Simulation summary

Within r2SCAN ΔSCF, a Zr-for-Ga substitution in CuAu-type In0.5Ga0.5As (In and Ga in alternate (001) planes (the real alloy is mostly random), charge +1, atom: Ga with 4 As at 2.45 to 2.49 Å, 4.2 Å from the defect) (remark: such values missed their lab check, which had only other elements; one k-point can split like atoms by about 0.3 eV) is found to have a Ga 2p BE shift vs. pristine crystal of 0.23 eV, a Ga 2p initial-state CLS vs. defect-free bulk of 0.24 eV and a final-state contribution to the Ga 2p core-level shift relative to the perfect crystal of -0.01 eV. Ti at the Σ13 (431)[-111] symmetric tilt grain boundary in fcc Cu (energetically preferred site, 0.98 nm² of boundary area per solute atom) was studied in DFT (r2SCAN), where its nearest Cu neighbour distance from the Ti solute equals 2.55 Å, its QTAIM charge of the Ti solute equals 1.43 e, its on-site moment of the Ti solute by Hirshfeld population analysis equals 0.00 Bohr magnetons and its site volume of the Ti solute from Voronoi tessellation equals 14.3 Å3. Within DFT (r2SCAN), an In atom (with a share of the trapped electrons; neighbours O at 2.25, 2.25, 2.30 and 2.39 Å; nearest metal In at 3.01 Å; 3.86 Å from the defect) at interstitial H (charge -1; as a hydroxyl; nearest metals Ga at 2.5 Å, Zn at 2.7 Å, In at 2.7 Å, Zn at 3.1 Å and In at 3.2 Å) in amorphous In-Ga-Zn oxide (In:Ga:Zn = 4:1:1) (remark: a learned potential made the glass; it may ionize in a larger cell; metals trap two of the electrons, and in HSE06 such forms are almost never as stable as charge +1) is found to have a sphere-projected s population difference for the same atom (defective minus defect-free) of 0.19. An O atom (bonded to 2 In and 2 Zn; 3.61 Å from the defect) at interstitial H (charge -1; as a hydroxyl; nearest metals In at 2.6 Å, Zn at 2.6 Å, Ga at 2.7 Å, Ga at 2.8 Å and In at 3.0 Å) in InGaZnO4 (amorphous) was studied in HSE06 on r2SCAN geometries (remark: such values missed their lab check; a learned potential made the glass; metals trap two of the electrons, and in HSE06 such forms are almost never as stable as charge +1; includes a lasting rearrangement of the glass), where its electric quadrupole coupling constant C_Q of the O-17 nucleus equals 1.67 MHz. cubic ZrZn22 [Fd-3m, no. 227] was studied in r2SCAN+rVV10//rev-vdW-DF2 (remark: not checked against measurements), where its Δ_fH at T = 298 K within the harmonic approximation equals -0.080 eV per atom. Within r2SCAN+rVV10, a short-circuited VN(111)/AlN(0001)/VN(111) capacitor with a wurtzite film and V-terminated electrodes (8-cation-layer monodomain film, abrupt interfaces, NaCl-type VN strained to match) (remark: this method missed its lab check; the electrode is strained by up to 5.6%; an electrode reconstructed; includes any change in the interface's bonding) is found to have a Δφ_Bn on switching P from pointing toward the electrode to pointing away from it of -1.37 eV, an n-type Schottky barrier shift for P away from the electrode relative to P toward it, rescaled to a thick ferroelectric layer of -1.30 eV and an eff. screening length of -0.043 Å. Within DFT (r2SCAN), tetragonal tungsten disilicide [I4/mmm, no. 139] (remark: not checked against measurements) is found to have a λ_e-ph of 0.0860, a λ_tr (∥ a) of 0.0856, a c-axis transport electron–phonon coupling constant of 0.0707 and a logarithmically averaged phonon energy ħω_log of 26.1 meV. Within harmonic transition-state theory on r2SCAN+rVV10//rev-vdW-DF2, the reaction cyclo[C(CHC)CCHCHCH]* + O* → cyclo[C(CHC)CCCHCH]* + OH* on Ru(0001) (remark: the same calculation in rev-vdW-DF2 missed its lab check on barriers) is found to have a log10 of the forward rate constant in s⁻¹ at 200 °C, per site at unit coverages of -4.7, a log10 of the forward rate constant in s⁻¹ at 300 °C, per site at unit coverages of -1.7, a log10 of the forward rate constant in s⁻¹ at 400 °C, per site at unit coverages of 0.5 and a log10 of the reverse rate coefficient in s⁻¹ per surface site at 300 °C, for unit coverages of the reacting species of 4.5. Within HSE06-D3(BJ)//r2SCAN+rVV10, the reaction AcOH* → AcOH at a full inhibitor layer of acetic acid (bound by AcOH + OH* → C2H3O2* + H2O; 3.9 per nm²) on amorphous Ta2O5 with 4.7 OH per nm² (1.27 nm² cell) (remark: r2SCAN+rVV10 missed its lab check on layers' densities and losses; an unconfirmed saddle; one patch of a glass that a learned potential made; the saddle may be that of another motion; the slab has a lower form) is found to have an energy barrier to reaction of 0.94 eV. Within r2SCAN+rVV10, OH adsorbed on α-cristobalite SiO2(101) with 4.9 Si-CH3 per nm² (non-dissociative adsorption, θ = 0.61 nm⁻²) (remark: at best metastable, as a reacted form is lower in r2SCAN+rVV10) is found to have an energy cost of deforming the surface to its adsorbed geometry of 0.03 eV, an adsorbate strain energy (distortion/interaction analysis) of 0.01 eV, an E_int between the deformed adsorbate and surface of -0.42 eV, a ΔE_c,nl on adsorption (nonlocal dispersion term) of -0.11 eV, a ΔZPE_ads of 0.05 eV and a highest harmonic wavenumber of the adsorbate of 3624 1/cm. A N self-interstitial in wurtzite gallium nitride [P63mc, no. 186] (charge +2, spin 1/2, about C1 symmetry, nucleus: Ga with 4 N at 1.92 to 1.95 Å, 5.38 Å from the atom with the most spin) was studied in hybrid DFT (HSE06), where its ⁶⁹Ga quadrupole coupling constant equals -10.4 MHz, its asymmetry parameter of the electric-field-gradient (EFG) tensor equals 0.65, its Voronoi spin population of the atom equals 0.002 electrons, its atomic p spin population ρ_p (PAW sphere) equals 0.001 electrons and its d contribution to the site's PAW-sphere spin magnetisation equals 0.001 electrons. orthorhombic Ca2MgPd2 [Immm, no. 71] was studied in hybrid DFT (HSE06) (remark: not checked against measurements), where its areal ballistic conductance for transport normal to the (001) plane equals 0.444 ×10¹⁵ S/m², its areal ballistic conductance for transport normal to the (100) plane equals 0.539 ×10¹⁵ S/m², its areal ballistic conductance for transport normal to the (010) plane equals 0.515 ×10¹⁵ S/m², its areal ballistic conductance for transport normal to the (110) plane equals 0.549 ×10¹⁵ S/m², its areal ballistic conductance for transport normal to the (101) plane equals 0.555 ×10¹⁵ S/m² and its areal ballistic conductance for transport normal to the (011) plane equals 0.513 ×10¹⁵ S/m². Within DFT-LDA, polar orthorhombic (Pca21) ZrO2 with Ce on 6.25% of the cation sites ((111) film at -2% biaxial strain, one quasi-random Zr30Ce2O64 cell, uniform polarization reversal with oxygen crossing the cation planes, through Pbcm) (remark: not checked against measurements) is found to have a polarization switching barrier of 115.7 meV per formula unit, an energy offset of the reversed-polarization state from the starting state, without dopant migration of 5.4 meV per formula unit and a spontaneous polarisation along c, taken as half the switched charge of 66.6 μC cm⁻². Within r2SCAN+rVV10, nonstoichiometric perovskite SrHfO3 missing 1 Hf and 2 O per 8-formula-unit supercell (lowest-energy config. found, stress = 0, SG P1, pseudocubic a ≤ b ≤ c) (remark: this method missed its lab check) is found to have a soft-mode frequency along the a axis of 279 1/cm, a soft-mode wavenumber along b of 214 1/cm, a soft-mode frequency ω_s in the c direction of 212 1/cm, a soft-mode share of the a-axis lattice permittivity of 0.06, a ratio of the soft-mode dielectric strength to the ionic permittivity along b of 0.09 and a soft-mode share of the c-axis lattice permittivity of 0.11. An F atom (bonded to Ti of the surface) of reacted hexafluoroacetylacetone (enol) (split into C5H2F5O2 (on Ti) and F (on Ti)) on bare (100) face of TiN (at a coverage of 0.86/nm²) was studied in r2SCAN ΔSCF on r2SCAN+rVV10 geometries (remark: its lab check passed, but had no case like this; other products may be lower), where its F 1s core-electron binding energy (CEBE) from E_F on a scale anchored to one measured line equals 683.95 eV. SiCl4 adsorbed on the clean Nb(110) surface (non-dissociative adsorption, θ = 0.81 nm⁻²) was studied in r2SCAN+rVV10 (remark: at best metastable, as a reacted form is lower in r2SCAN+rVV10), where its energy cost of deforming the surface to its adsorbed geometry equals 0.09 eV, its adsorbate strain energy (distortion/interaction analysis) equals 0.02 eV, its E_int between the deformed adsorbate and surface equals -0.67 eV, its ΔE_c,nl on adsorption (nonlocal dispersion term) equals -0.46 eV, its ΔZPE_ads equals 0.00 eV and its highest harmonic wavenumber of the adsorbate equals 601 1/cm. Within r2SCAN-D4/SMD//B3LYP-D4, the aqueous cleavage of the Si-Cl bond of SiH2(SiH3)-Cl (a cluster model of silicon after a halogen's etch) by water (3 further explicit waters, in pure water, associative path) (remark: this method missed its lab check; the change with temperature is unreliable; rough, as its top isn't a saddle) is found to have a log10 of the Eyring rate constant per bond (s⁻¹) in pure water at 80 °C of 8.4 and a log10 of the Eyring rate constant per bond (s⁻¹) in pure water at 160 °C of 8.0. An O atom (bonded to 2 In and 2 Zn at 2.01 to 2.23 Å) (the higher in coupling of 2 such) in a-InGaZnO (In:Ga:Zn = 2:1:3) (no defects, quench #2) was studied in DFT (r2SCAN) (remark: such values missed their lab check; a learned potential made the glass), where its electric quadrupole coupling constant C_Q of the O-17 nucleus equals 3.42 MHz and its EFG tensor asymmetry equals 0.30. The reaction [CH2O]* + Mo(cht)(CO)3 → [CH2O]Mo(cht)(CO)2* + CO (Mo(cht)(CO)3 = tricarbonyl(cycloheptatriene)molybdenum) at a full inhibitor layer of trimethoxy(propyl)silane (bound by Si(nPr)(OMe)3 → SiC5H13O2* + CH2O* + ½ H2; 2.0 per nm²) on clean W(110) surface (supercell area of 1.48 nm²) was studied in optB88-vdW//r2SCAN+rVV10 (remark: not checked against measurements; the separated products may be too high), where its overall reaction energy, separated reactants to separated products equals 1.10 eV. Within transition-state theory with Eckart tunneling on ωB97M-V//ωB97X-D3(BJ), the gas-phase reaction Al(CH3)3 + SiH(OSiH3)3 → Al(Si(OSiH3)3)(CH3)2 + CH4 (second reactant: a molecular model of a hydride; surface modeled: silica) (remark: not checked against measurements) is found to have a log₁₀ reaction probability per collision (100 °C, high-pressure limit) of -25.4, a log₁₀ reaction probability per collision (200 °C, high-pressure limit) of -21.3, a log₁₀ reaction probability per collision (300 °C, high-pressure limit) of -18.5 and a log₁₀ reaction probability per collision (400 °C, high-pressure limit) of -16.5. CN* on Si-terminated IrSi(011) (axis setting b < a < c) (A = 1.57 nm²) was studied in r2SCAN+rVV10//rev-vdW-DF2 (remark: not checked against measurements; the surface itself rearranges; at best metastable in rev-vdW-DF2), where its integral formation energy per adsorbate at 12.7 nm⁻² coverage, vs. CH4(g), NH3(g) and H2(g) equals 3.55 eV. The Frank partial bounding an intrinsic stacking fault in cubic indium arsenide [F-43m, no. 216] (b = 1/3⟨111⟩, line direction ⟨110⟩, stacking fault on (111), lowest-energy core structure found, dislocation dipole array with core separation 16 Å) was studied in DFT (r2SCAN) (remark: not checked against measurements), where its min. ΔV_Voronoi/V_bulk, In core equals -6.0 % and its maximum Voronoi volumetric strain of an atom at the In core, relative to bulk equals 19.1 %. Within B2GP-PLYP-D3(BJ)//ωB97X-D3(BJ), the gas-phase dissociative ionization e⁻ + AsF4 → AsF3 + F⁺ + 2 e⁻ (remark: not checked against measurements) is found to have a thermodynamic threshold energy at 0 K of 18.78 eV. A pair made of a Fe interstitial defect and a substitutional In atom in c-silicon (charge 0, spin 3/2, about C2v symmetry, nucleus: Si with 4 Si at 2.35 to 2.39 Å and 1 Fe at 2.81 Å, 2.81 Å from the atom with the most spin) was studied in DD-PBE0 on HSE06 geometries, where its Voronoi spin population of the atom equals -0.016 electrons. Within DFT (r2SCAN), Mo-for-Ru substitution in amorphous Ru50Ta50 (average over sites) (remark: this method missed its lab check; a learned potential made the glass; only 2 sites gave a value; sites were chosen for an easy hop of the host's atom) is found to have a ΔE_a vs Ru self-diffusion, vacancy hop (barrier difference − binding) of -0.14 eV. Within r2SCAN on r2SCAN+rVV10 geometries, an I atom (bonded to Ti; one of 4 alike) of gaseous titanium tetraiodide (TiI4) (isolated molecule) is found to have a Bader atomic charge q(I) in the electronic ground state of -0.41 e and a Bader charge of I with the core hole (hole charge included) of 0.16 e. An In atom (bonded to 5 O; 3.29 Å from the defect) at interstitial H (charge -1; as a hydroxyl; nearest metals In at 2.6 Å, Zn at 2.6 Å, In at 2.6 Å, In at 2.6 Å and Zn at 2.7 Å) in a-InGaZnO (In:Ga:Zn = 2:1:1) was studied in HSE06 on r2SCAN geometries (remark: such values missed their lab check, which had only other elements; a learned potential made the glass; it may ionize in a larger cell; metals trap two of the electrons, and in HSE06 such forms are almost never as stable as charge +1; the sign means little, as η is near 1), where its C_Q(¹¹⁵In) equals -209 MHz. Interstitial C in AlSb [F-43m] (with the pure elements as reservoirs) was studied in hybrid DFT (HSE06) (remark: a lower state may be missing; not checked against measurements), where its formation energy for E_F in the middle of the band gap equals 4.38 eV, its equilibrium charge state for a mid-gap Fermi level equals 0.00 e, its defect formation energy of the +1 charge state for E_F at the valence band edge equals 4.16 eV, its defect formation energy of the 0 charge state for E_F at the valence band edge equals 4.38 eV, its defect formation energy of the -1 charge state for E_F at the valence band edge equals 5.38 eV and its defect formation energy of the -2 charge state for E_F at the valence band edge equals 6.54 eV. Within LAK, koutekite (Cu5As2) (geometry optimized at the r²SCAN level, axis convention c < a < b) is found to have an average Fermi velocity of 6.45 ×10⁵ m/s. Within harmonic transition-state theory on rev-vdW-DF2, the reaction Mo(CH2CHCH2)Cp(CO)2* → Mo(cyclo[CCHCHCHCH])(CH2CHCH2)(CO)2* + H* on Mo(110) precovered with 1.7 CH2CHCH2 per nm² (A = 1.75 nm²) (remark: this method missed its lab check on clean surfaces' barriers; an adsorbed state may be short-lived; may be too fast, as any rise to the separated fragments isn't counted) is found to have a base-10 logarithm of the forward reaction rate constant in s⁻¹ at 200 °C of 2.2, a base-10 logarithm of the forward reaction rate constant in s⁻¹ at 300 °C of 4.0 and a base-10 logarithm of the forward reaction rate constant in s⁻¹ at 400 °C of 5.3. wurtzite AlN with 8.33% B on the cation sublattice (uniform switching path through layered-hexagonal, (0001) film, ε_biax = +1%, one quasirandom Al44B4N48 cell) was studied in DFT-LDA, where its spontaneous polarisation along c, taken as half the switched charge equals 134.9 μC cm⁻². A Ga atom (bonded to 4 O; 2.77 Å from the defect) at interstitial H (charge +1; as a hydroxyl; nearest metals Ga at 2.4 Å, Ga at 2.5 Å, Ga at 2.8 Å, Ga at 2.8 Å and In at 3.2 Å) in a-InGaZnO (In:Ga:Zn = 2:3:1) was studied in LAK on r2SCAN geometries (remark: such values missed their lab check; a learned potential made the glass), where its ⁷¹Ga quadrupole coupling constant (C_Q) equals 10.2 MHz.